Simulation summary

Compound	Space group	System	expt.	Functional	Result
rhombohedral LiAgTa₂O₆	No. 146	W(Ta) (site 1 of 2), 1 in 8	-	PBEsol	lattice constant a 5.346 Å; lattice constant c 13.83 Å; mean distance from the doped site to its 6 nearest neighbours 1.947 Å; change in volume per atom -0.091 %
rutile TiO2	P42/mnm	(100) surface, 4.6 Å film	TiO2 (rutile, P42/mnm): electron affinity 4 eV (single crystal, derived from Au barrier height, assuming effective mass 9 m0, Au Schottky barrier)	LDA	electron affinity 5.20 eV
orthorhombic LiBC₅ (010) surface	No. 38	7.6 Å film	-	PBEsol	ionization energy 5.30 eV
ZrTi3Co4Sb4	P-43m	-	-	PBEsol	hole mass (harmonic mean over directions) 1.257 m_e; shear modulus (Hill average) 82.14 GPa; Young's modulus (Hill average) 209.3 GPa; highest zone-centre vibration of the computed cell 288.9 cm⁻¹; energy of mixing from TiCoSb and ZrCoSb in the F-43m structure 14.39 meV/atom; Poisson's ratio (Hill average) 0.274
zinc-blende tin carbide (110) surface	No. 216	7.1 Å film, hydrogen-capped	-	LDA	electron affinity 2.51 eV
cubic Hf₃TiC₄	No. 221	Si(C) (next to 4 Hf and 2 Ti), 1 in 16	-	PET-MAD-S 1.6 (machine-learned potential)	substitution energy 2.72 eV
monoclinic AlGaN₂	No. 8	-	-	PBEsol	theoretical band gap 2.89 eV
wurtzite magnesia	-	neutral Oᵢ, 48-atom cell, O-rich	-	PBEsol	formation energy 1.23 eV